Calculated properties

Within PBEsol ΔSCF on r2SCAN+rVV10 geometries, a C atom (bonded to 3 H and N; C-N 1.46 Å) of intact adsorbed Sn(NMe2)4 on clean monoclinic HfO2(-111) slab (surface concentration Γ = 0.76 nm⁻²) (remark: its lab check passed, but had no case like this) is found to have a core-level C 1s binding energy (from the vacuum level of the adsorbate-free surface, calibrated to one measured line) of 290.78 eV.

The band of the symmetric Ru-C stretch of CH bonded to two C and Ru (one mode per cell) at the reacting site after the step O-H* + Ru(EtCp)2 → O-Ru(EtCp)* + EtCpH on hydroxyl-covered (0001) face of alpha-Al2O3 with 15.3 bridged OH groups/nm² (A_cell = 1.4 nm²) was studied in rev-vdW-DF2 (remark: not checked against measurements; the product may have lower forms; less sure, as it couples to atoms that were held), where its infrared intensity (per cell, field normal to the surface) equals 2.1 km/mol.

An H atom (neighbours In at 2.02 Å (which has 5 O), Zn at 2.02 Å (3 O), In at 2.09 Å (4 O); nearest O at 2.43 and 2.54 Å) at an O vacancy with one H 2.0 Å away (charge 0; as H on metal; the missing O was bonded to 2 In and 2 Zn; the metals nearest to the vacant site are In at 2.1 Å, In at 2.2 Å, Zn at 2.2 Å, Zn at 2.4 Å and Zn at 3.4 Å) in amorphous indium gallium zinc oxide with an atomic ratio of In:Ga:Zn = 2:1:1 was studied in r2SCAN (remark: not checked against measurements; a learned potential made the glass; it may ionize in a larger cell; this form is never the stable one in HSE06), where its isotropic ¹H hyperfine coupling equals 64.3 MHz, its principal ¹H hyperfine value (smallest in size) equals 61.1 MHz, its principal ¹H hyperfine value (middle in size) equals 61.8 MHz and its principal ¹H hyperfine value (largest in size) equals 69.8 MHz.

monoclinic (P21/c) HfO2 with Ca on 6.25% of the cation sites and compensating vacancies on 3.12% of the O sites (clamped to the polar phase's (001) plane at +2% biaxial strain, in its own lowest orientation, one quasi-random Hf30Ca2O62 cell) was studied in r2SCAN+rVV10 (remark: not checked against measurements), where its energy relative to the polar Pca21 film equals -58.1 meV per formula unit.

Within LAK ΔSCF on r2SCAN geometries, a Ti atom (bonded to 1 C at 2.12 Å, 1 Cl at 2.43 Å, 4 Al at 2.64 to 3.09 Å and 1 Hf at 3.24 Å; bonded to the added Cl; in the electrode's outer plane) at Cl on O's site (2.2 Å into the monoclinic HfO2(001) from the electrode's outer plane) in a stack of monoclinic HfO2(001) slab confined between the (001) faces of two Ti3AlC electrodes (remark: atoms' shifts narrowly missed their lab check; one small model of the interface; the stack's own moments are left out) is found to have a core-level Ti 2p binding-energy shift (relative to the same atom without the defect) of -0.47 eV.

H_i near the SiO2/4H-SiC(11-20) interface (1.5 Å deep in the 4H-SiC at interface 1, +1 charge state bonded to 1 C + 1 Si, -1 charge state bonded to 2 Si) was studied in HSE06 (remark: one site in one model; a metastable level; this method missed its lab check; includes rebonding), where its vertical level above valence band of 4H-SiC (charge -1 to 0) equals 0.41 eV, its relaxation energy after the vertical transition (charge -1 to 0) equals 1.40 eV and its mass-weighted displacement ΔQ between the charge states (0/-1) equals 6.9 amu^½ Å.

tetragonal-phase (P4mm) PbZr0.5Ti0.5O3(001) with LaO-terminated LaNiO3(001) top and bottom contacts shorted together (17 cation planes, (Zr,Ti)O2-terminated ordered alloy, Pm-3m perovskite LaNiO3 strained to fit the film, abrupt monodomain) was studied in PBEsol on r2SCAN+rVV10 geometries (remark: the same calculation in r2SCAN+rVV10 missed its lab check; the electrode is strained by up to 5.1%; sensitive to spin; carriers spilled into the film in r2SCAN+rVV10, so barriers and fields reflect a pinned band edge, not the interface; includes any change in the interface's bonding), where its change in the electron barrier on polarization switching (pointing away from the electrode minus toward it) equals 1.70 eV.

Within LAK on r2SCAN geometries, a Zn atom (bonded to 4 O; 2.82 Å from the defect) at an O vacancy with one H 2.3 Å away (charge -1; as H on metal; the missing O was bonded to 1 In and 4 Zn; the metals nearest to the vacant site are Zn at 1.5 Å, Zn at 1.7 Å, Zn at 2.0 Å, Zn at 2.4 Å and In at 2.4 Å) in amorphous In-Zn oxide (In:Zn = 1:5) (remark: such values missed their lab check; a learned potential made the glass; it may ionize in a larger cell; metals trap two of the electrons, and in HSE06 such forms are almost never as stable as charge +1) is found to have a quadrupole coupling C_Q of ⁶⁷Zn of -9.4 MHz.

A surface N atom (bonded to Al, and to C of the adsorbate; 0.2 Å below the adsorbate-free surface's top heavy atom) beside reacted CF2 (split into C (on Al and N) and 2 × F (on Al)) on F/AlN(0001) at θ = 0.75 F per surface Al (surface concentration Γ = 1.00 nm⁻²) was studied in r2SCAN ΔSCF on r2SCAN+rVV10 geometries (remark: its lab check passed, but had no case like this; the slab has an unscreened polarization field; other products may be lower), where its final-state (screening) part of the N 1s shift (relative to the substrate's own line) equals 0.97 eV.

Nb diffusion in Mo (bulk) was studied in RPBE (remark: the same calculation in r2SCAN missed its lab check), where its migration barrier of the pair of substitutional Nb and a vacancy on Mo sites equals 1.24 eV.

An In atom (bonded to 4 O; 3.70 Å from the defect) at an O vacancy holding one H (charge -1; as H on metal; the missing O was bonded to 3 In; nearest metals In at 2.1 Å, In at 2.6 Å, In at 2.6 Å, Ga at 2.6 Å and Ga at 3.1 Å) in amorphous indium gallium zinc oxide with an atomic ratio of In:Ga:Zn = 2:1:3 was studied in LAK on r2SCAN geometries (remark: such values missed their lab check, which had only other elements; a learned potential made the glass; the structure isn't a minimum in HSE06; it may ionize in a larger cell; metals trap two of the electrons, and in HSE06 such forms are almost never as stable as charge +1), where its quadrupole coupling C_Q of ¹¹⁵In equals 84 MHz.

the reaction SiCl2CH3* → SiClCH3* + Cl* on Mo/Si-terminated tetragonal MoSi2(110) was studied in rev-vdW-DF2 (remark: this method missed its lab check), where its activation barrier from the adsorbed reactant equals 0.10 eV.

A C atom (in a molecule with no bond to the surface; bonded to 2 C and Si) of intact adsorbed SiPh(OMe)3 on (101) surface of α-cristobalite SiO2 bearing 2.4 trimethylsiloxy and 2.4 OH groups per square nanometer (surface concentration Γ = 0.61 nm⁻²) was studied in r2SCAN ΔSCF on r2SCAN+rVV10 geometries (remark: its lab check passed, but had no case like this; one of several forms of this termination), where its core-level C 1s binding energy (from the vacuum level of the adsorbate-free surface, calibrated to one measured line) equals 289.38 eV.

Within r2SCAN on HSE06 geometries, a Zr–vacancy defect pair (Zr_La–V_O) in hexagonal lanthanum(III) oxide in P-3m1 (charge -2, spin 3/2, on the O site with 4 La at a mean 2.39 Å, about C3v symmetry, nucleus: Zr with 3 O at 2.06 Å, part of the defect, 3.42 Å from the atom with the most spin) is found to have a net spin on the atom (in its Voronoi cell) of 0.315 electrons.

C2/m β-Ga2O3 with 4.17% Se-for-Ga substitution (1.6×10²¹ dopants per cm³) (periodic neutral impurity centers of C_1h symmetry, 4 O in the first coordination shell, pristine r2SCAN lattice vectors, non-SOC calculation) was studied in LAK on r2SCAN geometries (remark: not checked against measurements; another form is close in energy, and other methods may prefer it), where its calculated mean energy of the majority-spin Se p level in the gap (above the valence band edge) equals 1.76 eV, its calculated bottom of the majority-spin Se p level in the gap (above the valence band edge) equals 1.72 eV, its calculated top of the majority-spin Se p level in the gap (above the valence band edge) equals 1.79 eV, its filling of the majority-spin Se p level in the gap equals 100 % and its share on Se of the majority-spin Se p level in the gap equals 45 %.

Within harmonic transition-state theory on r2SCAN+rVV10//rev-vdW-DF2, RhCl(CO)2(ads) → Rh(CO)2(ads) + Cl(ads) on Rh(111) at a Zn precoverage of 15.9 nm⁻² (lateral cell area: 1.01 nm²) (remark: the same calculation in rev-vdW-DF2 missed its lab check on clean surfaces' barriers; it may split as it lands; the slab's lower magnetic state isn't used; may be too fast, as any rise to the separated fragments isn't counted) is found to have a log10 of the forward rate constant in s⁻¹ (200 °C) of 12.4, a log10 of the forward rate constant in s⁻¹ (300 °C) of 12.4 and a log10 of the forward rate constant in s⁻¹ (400 °C) of 12.4.

Within binary-encounter-Bethe (BEB) theory on G0W0 levels//ωB97X-D3(BJ), gaseous HfPh(OMe)3 (name: trimethoxo(phenyl)hafnium) (remark: not checked against measurements) is found to have a total electron-impact ionization cross section at 70 eV of 34.1 Å², a total electron-impact ionization cross section at 100 eV of 33.3 Å², a total electron-impact ionization cross section at 200 eV of 26.7 Å², a total electron-impact ionization cross section at 500 eV of 15.8 Å² and a total electron-impact ionization cross section at 1000 eV of 9.60 Å².

Ru at the Σ13 (320)[001] symmetric tilt grain boundary in fcc Cu (1.45 solute atoms per nm²) was studied in RPBE (remark: the same calculation in r2SCAN missed its lab check), where its segregation energy from its most stable site in bulk Cu (negative if bound) (most stable site) equals -0.04 eV.

Within HSE06 ΔSCF on r2SCAN geometries, an In atom (with a share of the trapped electrons; neighbours O at 2.11, 2.14, 2.23 and 2.51 Å; nearest metal Zn at 2.83 Å; 1.56 Å from the defect) at an O vacancy with one H 3.3 Å away (charge -1; as H on metal; the missing O was bonded to 2 In and 2 Zn; the metals nearest to the vacant site are In at 1.6 Å, Zn at 1.8 Å, Zn at 2.0 Å, Zn at 2.3 Å and Zn at 3.6 Å) in amorphous In-Ga-Zn oxide (In:Ga:Zn = 5:1:6) (remark: not checked against measurements; a learned potential made the glass; it may ionize in a larger cell; metals trap two of the electrons, and in HSE06 such forms are almost never as stable as charge +1; without the cell's charged background, about 0.2 eV higher per unit of positive charge) is found to have a core-level In 3d binding-energy shift (relative to its element's mean in the defect-free film) of -0.40 eV.

Within PBEsol on HSE06 geometries, Ti at an interstitial site (Ti_i) in GaAs (gallium(III) arsenide) (charge +2, spin 1, about C3v symmetry, nucleus: As with 4 Ga at 2.38 to 2.47 Å, 5.05 Å from the atom with the most spin, mean of 3 alike) is found to have a quadrupole coupling eQVzz/h of ⁷⁵As of 49.5 MHz and a net spin on the atom (in its Voronoi cell) of 0.000 electrons.

the gas-phase abstraction Mo((CH3)3CN)2Cl2 + SiH3 → Mo((CH3)3CN)2Cl + SiH3Cl was studied in PW6B95-D3(BJ)//ωB97X-D3(BJ) (remark: the same calculation in ωB97M-V missed its lab check on activation energies; the saddle lies below the separated products), where its activation enthalpy at 298 K (from separated reactants, doublet path) equals -46.4 kJ/mol.

Within PBEsol ΔSCF on r2SCAN+rVV10 geometries, a surface Co atom (bonded to 9 Co, and to N of the adsorbate; 0.3 Å above the adsorbate-free surface's top heavy atom) beside intact adsorbed NMe3 on clean Co(0001) (surface concentration Γ = 1.19 nm⁻²) (remark: its lab check passed, but had no case like this; its calibration, in a metal, may not carry over; about the mean of a spin-split line) is found to have a core-level Co 2p3/2 binding energy (from the Fermi level, calibrated to one measured line) of 778.20 eV.

Within PBEsol ΔSCF on HSE06 geometries, an Al atom (bonded to 4 O at 1.76 to 1.82 Å; 2.7 Å from the defect's centre; 3.1 Å into the amorphous Al2O3 from the interface) at an O vacancy (charge +2; 4.2 Å into the amorphous Al2O3 from the interface) in a stack of amorphous Al2O3 with an amorphous ZrO2 overlayer (remark: atoms' shifts narrowly missed their lab check; one small model of the interface; includes a wider rearrangement of the stack; the frozen core made Al's shifts 12% off in test molecules) is found to have a core-level Al 2p binding-energy shift (relative to the same atom without the defect) of 0.56 eV, an initial-state part of the Al 2p shift (relative to the same atom without the defect) of 0.53 eV and a final-state (screening) part of the Al 2p shift (relative to the same atom without the defect) of 0.03 eV.

Within transition-state theory on r2SCAN+rVV10, the reaction Zn-O + NH3 → Zn-NH2 + H-O of one molecule with one Zn-O bond in ZnSnO3 glass (at one representative 2.09 Å Zn–O bond, attacked Zn coordinated by 4 O, leaving O by 2 Sn and 1 Zn at 95° and 140° to that bond) (remark: not checked against measurements; a learned potential made the glass; other bonds change too; the search is unsure in glasses with a metal; no tunnelling or back reaction) is found to have a log10 of the rate constant in s⁻¹ (once the molecule is beside the bond, 400 °C) of 9.7, a log10 of the rate per bond in s⁻¹ (in equilibrium with the gas at 1 bar, 400 °C) of -9.7, a log10 of the rate constant in s⁻¹ (once the molecule is beside the bond, 900 °C) of 11.3 and a log10 of the rate per bond in s⁻¹ (in equilibrium with the gas at 1 bar, 900 °C) of -3.6.